{"compound": "Sr2CaAsPO8", "space_group": "R3m", "method": "MACE-MPA-0 (machine-learned potential)", "remark": "doubtful: the cell and its end members may not have kept one structure", "enthalpy of mixing ΔH_mix from the R-3m end members Sr2CaP2O8 and Sr2CaAs2O8 [meV atom⁻¹]": 5.419}